DFT results

According to PBEsol, AuSi [Cmcm] (compare: mixture) has a V_PBEsol of 21.73 Å³ per atom and a PBEsol formation energy of -0.054 eV atom⁻¹. According to HSE06, rock-salt SrO [Fm-3m] (remark: or more) has a min[E_CB2(k) − E_CB1(k)] for k near the CBM (HSE06) of 3 eV.